DFT results

crystal; symmetry; case; theory; result
triclinic CuO₃Ti; P1̄; v_{Ti}[0], 30-atom cell; PBEsol+DMFT; "long-time d-shell moment in the paramagnet (maximum over sites) 0.933 Bohr magnetons; largest unscreened (instantaneous) d-shell local moment 1.004 Bohr magnetons"
modified-fluorite O₂Ru; -; -; PBEsol+DMFT; "long-time d-shell moment in the paramagnet (maximum over sites) 0.554 Bohr magnetons; largest unscreened (instantaneous) d-shell local moment 1.683 Bohr magnetons; ratio of the quasiparticle effective mass to the band mass 1.695"